{"compound": "Ac1 Br2 I1(110) surface", "space_group": "Cmcm", "system": "d_slab = 8.9 Å", "method": "r2SCAN", "ionization potential [eV]": 6.19}
{"compound": "Co4 Ir1 Ru2(11-20) surface", "space_group": "R3m", "system": "d_slab = 6.5 Å", "method": "optPBE-vdW", "remark": "doubtful: it includes the strain energy of another functional's geometry", "surface energy [J/m2]": 2.56}
{"compound": "Au2 Mn1 Sn6(001) surface", "space_group": "Immm", "system": "d_slab = 7.1 Å", "method": "optB88-vdW", "magnetic moment [μB/atom]": 0.27}
{"compound": "Si1 Zn1 Zr2", "space_group": "C2", "system": "substitutional Mo impurity at the Zr site (MoZr) (next to 3 Si and 4 Zn), 1/14 substitution", "method": "r2SCAN", "substitution energy [eV]": 1.48}